## the reaction HCOOH* → CHOH* + O* on Rh(111) precovered with 1.9 (Cp) per nm², 1.57 nm² cell
r2SCAN+rVV10//rev-vdW-DF2 results
remark: not checked against measurements; an adsorbed state may be short-lived; the slab's lower magnetic state isn't used
ΔE_r (each adsorbed species calculated separately): 0.05 eV

## rutile GeO2, Cu replacing Ge, charge 0, spin 3/2, about Cs symmetry, nucleus: O with 2 Ge at 1.84 to 1.86 Å and 1 Cu at 1.90 Å, 1.9 Å from the atom with the most spin
HSE06 hybrid DFT results
principal component of A(¹⁷O) with the smallest absolute value: -13.3 MHz
oxygen-17 hyperfine interaction tensor eigenvalue with the middle absolute value: -13.4 MHz
¹⁷O A-tensor eigenvalue of largest magnitude: -44.5 MHz
core contribution to the ¹⁷O Fermi contact term: 8.19 MHz

## TiN(111), with a full layer of F in the places of the next N, band of the symmetric Ti-F stretch of F bonded to three Ti (the higher in wavenumber of 2 such; one mode per cell), 0.9 nm² cell
DFT (PBEsol) results
remark: such values missed their lab check in r2SCAN+rVV10; an idealized termination
harmonic vibrational frequency: 498 cm^-1

## monoclinic ZrO2 (P2_1/c), C replacing O adjacent to La replacing Zr, charge -1, on the O site with 4 Zr at 2.15 to 2.27 Å, atom: Zr with 6 O at 2.04 to 2.40 Å and 1 C at 2.10 Å, 2.1 Å from the defect
r2SCAN ΔSCF results
remark: such values missed their lab check, which had only other elements
Zr 3d XPS chemical shift relative to the defect-free host: -1.32 eV
initial-state contribution to the Zr 3d core-level shift relative to the perfect crystal: -1.03 eV
final-state contribution to the Zr 3d core-level shift relative to the perfect crystal: -0.29 eV

## amorphous ternary oxide containing gallium and zinc in a mole ratio of 1 to 5, Zn atom (bonded to 4 O; 3.56 Å from the defect) at an O vacancy holding one H (charge -1; as H on metal; the missing O was bonded to 1 Ga and 3 Zn; nearest metals Ga at 1.6 Å, Zn at 1.7 Å, Zn at 2.1 Å, Zn at 2.2 Å and Zn at 3.0 Å)
r2SCAN meta-GGA results
remark: not checked against measurements; a learned potential made the glass; it may ionize in a larger cell; metals trap two of the electrons, and in HSE06 such forms are almost never as stable as charge +1; without the cell's charged background, about 0.2 eV higher per unit of positive charge; with the core hole its sign may differ
initial-state Zn 1s core-level binding energy shift relative to the Zn average in the defect-free film: -0.06 eV
initial-state contribution to the Zn 1s binding energy shift, referenced to the same atom with no defect present: -0.18 eV

## gas-phase dissociation S(OtBu)2⁻ → S(OtBu)⁻ + OtBu
ωB97M-V//ωB97X-D3(BJ) results
remark: not checked against measurements
dissociation energy at 0 K: 1.19 eV

## zincblende GeSi, Cd replacing Si, ordered model, charge -2
r2SCAN meta-GGA results
on-site IFC of Cd (isotropic): 9.0 eV/Å²

## Cd–Te bond oxidation in Cd(OH)(H2O)2-TeH (CdTe cluster model) by aqueous Br2, 3 further explicit waters, etchant at 1 mol/L, multistep oxidation
ωB97M-V/SMD//B3LYP-D4 results
remark: this method missed its lab check; a structure keeps a stray imaginary mode; includes the metal's uptake of water; the metal may hold too few waters
ΔG of the reactant complex vs. separated reactants (25 °C): 11.0 kJ mol⁻¹
relative free energy of intermediate 1 from the separated reactants, bond intact and no new group except water on the metal, 25 °C: -84.1 kJ mol⁻¹
ΔG(Int2) relative to separated reactants at 25 °C, with intact bond and no new group except water on the metal following oxidant splitting: -129.2 kJ mol⁻¹
Gibbs energy of the third intermediate relative to the separated reactants (with the bond whole and no new group other than water on the metal after the oxidant has split, 25 °C): -155.9 kJ/mol
Gibbs free energy change from the separated reactants to the product complex at 25 °C: -199.8 kJ mol⁻¹

## α-quartz SiO2 (P3_221), Ir replacing Si, charge -1, spin 1, about C2 symmetry, nucleus: O with 2 Si at 1.59 to 1.61 Å, 4.35 Å from the atom with the most spin, mean of 2 alike
DD-PBE0 on HSE06 geometries results
isotropic ¹⁷O hyperfine constant A_iso: -0.40 MHz
axial component of the ¹⁷O hyperfine tensor, (A∥ − A_iso)/2: -0.15 MHz
¹⁷O quadrupolar coupling constant C_Q: -5.37 MHz
local spin population from Voronoi analysis: 0.001 electrons

## β-Ga2O3 (C2/m), Cl on O's site next to Zn on Ga's site, charge +1, spin 1/2, on the Ga site with 4 O at a mean 1.84 Å and the O site with 3 Ga at a mean 1.91 Å, about C1 symmetry, nucleus: O with 2 Ga at 1.90 to 2.01 Å and 1 Zn at 1.93 Å, with the most spin
DD-PBE0 on HSE06 geometries results
isotropic ¹⁷O hyperfine constant A_iso: -74.2 MHz
axial component of the ¹⁷O hyperfine tensor, (A∥ − A_iso)/2: -103 MHz
¹⁷O quadrupolar coupling constant C_Q: -8.42 MHz
local spin population from Voronoi analysis: 0.648 electrons

## Si2H6(ads) → SiH3SiH2(ads) + H(ads) on NiSi2(111) (Si termination, Ni precoverage 15.6 nm⁻²), 1.15 nm² cell
RPBE//rev-vdW-DF2 results
remark: the surface itself rearranges; it binds differently on the clean surface
E_TS(covered) − E_TS(clean), both relative to the gas phase: -1.79 eV

## amorphous multicomponent oxide with In, Ga and Zn cations in a mole ratio of 3:1:1, Zn atom (neighbours O at 1.94, 1.97, 2.05 and 2.49 Å; H at 1.73 Å; nearest metal Ga at 2.87 Å; 1.73 Å from the defect) at an O vacancy holding two H (charge 0; as two H on metals; the missing O was bonded to 2 In and 1 Ga; nearest metals In at 1.8 Å, Ga at 2.0 Å, In at 2.9 Å, Zn at 3.1 Å and In at 3.3 Å)
HSE06 ΔSCF on r2SCAN geometries results
remark: not checked against measurements; a learned potential made the glass; includes a lasting rearrangement of the glass
core-electron binding energy shift ΔCEBE of Zn 2p from the Zn mean in the defect-free film: 0.05 eV

## 4H-SiC, Sc replacing Si adjacent to vanadium replacing Si, 4H polytype, charge +1, spin 1/2, on the quasi-cubic site of Si and the quasi-cubic site of Si, about C1 symmetry, nucleus: V with 4 C at 1.83 to 1.93 Å, part of the defect, 5.13 Å from the atom with the most spin
PBEsol on HSE06 geometries results
remark: not checked against measurements
⁵¹V quadrupolar coupling constant: 3.87 MHz

## alpha-Al2O3 (R-3c), Ru on Al's site, charge 0, spin 1/2, about C3 symmetry, nucleus: Ru with 6 O at 2.00 to 2.03 Å, part of the defect and with the most spin
DD-PBE0 on HSE06 geometries results
remark: not checked against measurements
quadrupolar coupling constant of ruthenium-101: 214 MHz

## amorphous Ga-Zn oxide (Ga:Zn = 5:1), Ga atom (bonded to 4 O; 3.88 Å from the defect) at an O vacancy holding one H (charge +1; as H on metal; the missing O was bonded to 3 Ga and 1 Zn; nearest metals Ga at 1.7 Å, Ga at 2.1 Å, Ga at 2.3 Å, Zn at 2.8 Å and Ga at 3.5 Å)
LAK on r2SCAN geometries results
remark: such values missed their lab check; a learned potential made the glass
⁷¹Ga C_Q: 21.2 MHz

## Rh(C2H4) on Al/Rh-terminated RhAl(110) in the presence of preadsorbed AlCl (5.9 × 10¹⁴ cm⁻²), 1.01 nm² cell
RPBE//rev-vdW-DF2 results
remark: the same calculation in rev-vdW-DF2 missed its lab check on clean surfaces; an adsorbed state may be short-lived
formation energy with Rh(s), CH4(g) and H2(g) as reference states: 1.06 eV
E_ads − E_ads(clean surface), positive if weaker: -1.26 eV

## the gas-phase ligand exchange Rh(EtCp)(CO)2 + Al(CH3)3 → Rh(CH3)(CO)2 + Al(EtCp)(CH3)2
ωB97X-D3(BJ) results
r(Rh–C) for the bond formed in the first product: 2.04 Å
Mayer bond order of the first product's new rhodium–carbon bond: 0.86
Hirshfeld charge of Rh in the first product: 0.23 e
r(Al–C) for the bond formed in the second product: 2.25 Å
Mayer bond order of the new Al-C bond in the second product: 1.87
charge on the aluminum centre in the second product by Hirshfeld partitioning: 0.48 e

## beta-Si3N4, Re replacing Si, charge +2, spin 1/2, about Cs symmetry, nucleus: N with 2 Si at 1.79 Å and 1 Re at 1.87 Å, 1.87 Å from the atom with the most spin
HSE06 hybrid DFT results
isotropic ¹⁴N hfcc: 4.87 MHz
¹⁴N anisotropic hyperfine constant b (A∥ = a + 2b): 9.25 MHz
¹⁴N nuclear quadrupole coupling constant: -1.56 MHz
asymmetry parameter of the electric-field-gradient (EFG) tensor: 0.20
local spin population from Voronoi analysis: 0.165 electrons
PAW-sphere s spin population of the atom: 0.004 electrons

## bixbyite In2O3, Mo replacing In, C2-symmetric In site, charge +2, 1 unpaired electron
HSE06 hybrid DFT results
radial distance R of the 2 nearest O atoms from Mo: 1.87 Å
Mo–O bond-stretching force constant (2 nearest O neighbours): 11.0 eV/Å²
d(Mo–O) for the 3rd–4th nearest O atoms: 1.93 Å
spring constant for stretching between molybdenum and the 3rd to 4th closest oxygen atoms: 10.7 eV/Å²
Mo–O distance (5th to 6th nearest O atoms): 2.19 Å
Mo–O stretching force constant for the 5th to 6th nearest O atoms: 1.2 eV/Å²

## HfO2 (Pca2_1), Al replacing Hf adjacent to Ta replacing Hf, charge +1, spin 1/2, about C1 symmetry, nucleus: O with 1 Al at 1.95 Å and 2 Hf at 2.33 to 2.46 Å, with the most spin
r2SCAN on HSE06 geometries results
remark: the electron may be partly the host's own
¹⁷O quadrupolar coupling constant C_Q: -11.2 MHz
local spin population from Voronoi analysis: 0.709 electrons

## Si(100)-(2×1), with one H on each dimer atom, reaction Si-H* + LaCp3 → Si-La(C5H5)2* + CpH (ligand exchange on a hydrogen-ended surface), 1.18 nm² cell
RPBE//r2SCAN+rVV10 results
remark: not checked against measurements
adsorption energy E_ads of the reactant (negative = exothermic): 0.48 eV
energy of the separated products relative to the separated reactants: 1.27 eV
ΔE_rxn (separated reactants → separated products, best site found): 1.32 eV
net energy change for adsorption plus surface reaction, starting from separated reactants and excluding product desorption: 1.60 eV
desorption energy E_des of the gaseous product: -0.33 eV

## Be atom dissolved interstitially in amorphous TaC, relaxed from the largest voids, mean over sites
r2SCAN meta-GGA results
remark: a learned potential made the glass
atomic magnetic moment of Be at a local energy minimum: 0 Bohr magnetons
nearest-neighbor distance of Be in the relaxed structure: 1.79 Å

## zincblende CdTe (F-43m), Mn replacing Cd
r2SCAN+rVV10 results
Bader charge of the Mn atom in charge state 0: 0.99 e

## elementary step MoO2Br2* → MoO2Br* + Br* on CO-covered Mo(110) with 10.7 preadsorbed CO per nm², 1.12 nm² cell
harmonic transition-state theory on optB88-vdW//rev-vdW-DF2 results
remark: the same calculation in rev-vdW-DF2 missed its lab check on clean surfaces' barriers; it may split as it lands; the saddle has no imaginary mode on a rigid slab; may be too fast, as any rise to the separated fragments isn't counted
base-10 logarithm of the forward reaction rate constant in s⁻¹ at 200 °C: 6.1
base-10 logarithm of the forward reaction rate constant in s⁻¹ at 300 °C: 7.1
base-10 logarithm of the forward reaction rate constant in s⁻¹ at 400 °C: 7.8

## α-Ge, substitutional Bi impurity adjacent to a substitutional P impurity, net spin 1 μB at charge +1 and 0 μB at charge 0
HSE06 hybrid DFT results
remark: one charge is never the lowest (negative U); it has rearranged away from the named sites
generalized coordinate change ΔQ, charge states +1/0: 6.85 amu^½ Å
peak atomic displacement for the +1/0 charge-state pair: 0.81 Å

## cation–anion codoped Pca2₁ ZrO2 (Y on 6.25% of cation sites, H on 3.12% of anion sites), stress-free, one quasi-random Zr30Y2O62H2 cell, uniform polarization reversal with oxygen crossing the cation planes, through Pbcm
r2SCAN+rVV10 results
average relative displacement of anions and cations on polarization reversal: 0.720 Å
effective charge of an anion over its travel: -1.94 e

## the reactant complex of the gas-phase protolysis Pt(CH3)CpF2 + HF → PtCpF3 + CH4, singlet
PBE0-D3(BJ)//ωB97X-D3(BJ) results
remark: not checked against measurements
relative enthalpy ΔH at 298 K (isolated reactants taken as zero): -65.3 kJ mol⁻¹

## amorphous In-Zn oxide (In:Zn = 5:1), O atom (of a hydroxyl; neighbours In at 2.17 Å (which has 6 O), In at 2.25 Å (6 O), In at 2.25 Å (5 O); H at 0.987 Å; 0.99 Å from the defect) at interstitial H (charge +1; as a hydroxyl; nearest metals In at 2.6 Å, In at 2.7 Å, In at 2.7 Å, In at 2.8 Å and In at 2.8 Å), 1 eV broadening, energy scale calibrated to ZnO's measured peak
r2SCAN with a full core hole results
remark: not checked against measurements; a learned potential made the glass
O K-edge absorption cross section at the 1st of 2 peaks: 1.22 Mb
peak absorption cross section at the oxygen K edge (2nd peak out of 2): 1.30 Mb

## W (Im-3m), random distribution of Mg on the W sublattice, 6.0 per 100 lattice sites
LDA on PBEsol geometries results
DOS at E_F: 0.45 states/(eV atom)

## surface reaction CH3CH(CH)NC(CH3)NCH(CH2)CH3(ads) + O(ads) → CH3CH(CH)NC(CH3)NCH(CH)CH3(ads) + OH(ads) on Co(0001)
r2SCAN+rVV10//rev-vdW-DF2 results
remark: the same calculation in rev-vdW-DF2 missed its lab check; its magnetic state may differ from rev-vdW-DF2's; the barrier may be far too high, as the path may not begin at the reactant's lowest pose
E_a relative to separately adsorbed reactants: 1.18 eV

## product complex of the gas-phase reaction Hf(N(CH3)2)3Cp + SiH(NH2)3 → HfH(N(CH3)2)3 + Si(NH2)3(cyclo[CHCHCHCHCH]), singlet; second reactant: a molecular model of a hydride on nitride; surface modeled: silicon nitride
ωB97X-D3(BJ) results
S − S(separated reactants) at 298 K and 1 bar: -231.3 J/(mol K)
Hf···N separation in the shorter of the additional bonds joining the reactants: 2.38 Å
Hf–N Mayer bond order (shorter extra bond linking the reactants): 0.38
r(Hf-N) for the longer additional inter-reactant bond: 2.41 Å
Hf–N Mayer bond order (longer extra bond linking the reactants): 0.36
N···Si separation in the additional bonding contact between the reactants: 1.98 Å

## C (Fd-3m), Zr on C's site, charge +1, spin 1/2, about Cs symmetry
r2SCAN on HSE06 geometries results
total carbon spin population: 0.84 electrons
total zirconium spin population: 0.15 electrons